DFT results

m-HfO2, (001) plane strained biaxially by +1% / DFT-PBE (remark: doubtful) / longest distance from O to its first shell of neighbours 2.280 Å
VTa2NbO8 in Cmm2 / DFT-PBEsol / longest distance from O to its first shell of neighbours 2.107 Å
Ge4N4OS in Cm, uniaxial strain ∥ [010]: +1% / DFT (LDA) / longest distance from O to its first shell of neighbours 1.761 Å / mean transverse strain -0.196 %
β-HfMo2O8, (001) plane strained biaxially by +1% / DFT-PBEsol / longest distance from O to its first shell of neighbours 2.388 Å / strain normal to the (001) plane -0.704 %
I2O5 in P2_1/c, (010) plane strained biaxially by -3% / DFT (r2SCAN) / longest distance from O to its first shell of neighbours 1.985 Å / strain normal to the (010) plane 2.290 %
brookite (TiO2), uniaxial strain ∥ [010]: +3% / DFT-PBE / longest distance from O to its first shell of neighbours 2.107 Å / mean transverse strain -1.063 %
NaFeO2 in C2/m, (001) plane strained biaxially by -1.5% / DFT-PBE / longest distance from O to its first shell of neighbours 2.094 Å / strain normal to the (001) plane 0.802 %
TaNbO5 in Pm, uniaxial strain ∥ [001]: +1% / DFT-PBEsol / longest distance from O to its first shell of neighbours 2.163 Å / mean transverse strain -0.441 %